[r2SCAN meta-GGA] 4H-SiC in P6₃mc, Fᵢ-Si_C associate, most stable configuration of each charge state (remark: not checked against measurements): transition level above valence band (+3/+1) = 0.27 eV, pressure coefficient of the transition level's height above the valence band (+3/+1) = 15 meV/GPa, pressure coefficient of the transition level's depth below the conduction band (+3/+1) = -13 meV/GPa
[r2SCAN meta-GGA] rhombohedral LaAlO₃ in R3̄c, point defect Cr_Al, net magnetization 1 μB (q = +2), 2 μB (q = +1) (remark: this method missed its lab check): transition level above valence band (+2/+1) = 0.28 eV, transition level below conduction band (+2/+1) = 4.11 eV